Calculated properties

one H₂O impurity, intact or dissociated to a hydroxyl pair, in a-In-Ga-O (In:Ga = 2:1), at a site beside a void where it rests at charge 0 as two hydroxyls, with O bonded to Ga at 2.05 Å, In at 2.15 Å, In at 2.35 Å, and O bonded to Ga at 2.10 Å, In at 2.13 Å, In at 2.23 Å | HISS (remark: a learned potential made the glass; not checked against measurements, and a related check on crystals missed; one site in one model) | energy as two hydroxyls less that as the whole molecule -0.86 eV